Computed values

crystal	symmetry	system	theory	result
SiTe2 (silicon ditelluride)	I-42d	[001] axis strained uniaxially by +1.6%	r2SCAN	E_strain 0.315 meV atom⁻¹; uniaxial stress (tension positive) 0.180 GPa
NbCoNiAl	F-43m	at 6 GPa	PBEsol+SOC	magnetic moment 0.18 μ_B/atom